{"compound": "BaSrHf2O6", "space_group": "P4/mmm", "system": "P4/mmm configuration, 67% heteroatomic pairs", "method": "rev-vdW-DF2", "remark": "doubtful: it includes the strain energy of another functional's geometry", "energy relative to the P4/mmm order with 33% unlike pairs [meV/atom]": 2.357}
{"compound": "Hf2MnCo", "space_group": "P4/mmm", "system": "P4/mmm configuration, 67% heteroatomic pairs", "method": "DFT-r2SCAN", "remark": "doubtful: it includes the strain energy of another functional's geometry", "energy relative to the P4/mmm order with 33% unlike pairs [meV/atom]": 14.79}
{"compound": "BST50 (BaSrTi2O6)", "space_group": "P4/mmm", "system": "P4/mmm configuration, 67% heteroatomic pairs", "method": "SevenNet-l3i5+D3(BJ) (machine-learned potential)", "energy relative to the P4/mmm order with 33% unlike pairs [meV/atom]": 3.336}
{"compound": "KLaTi2O6", "space_group": "Fm-3m", "method": "RPBE", "remark": "doubtful: it includes the strain energy of another functional's geometry", "energy relative to the P4/mmm order with 33% unlike pairs [meV/atom]": 55.84}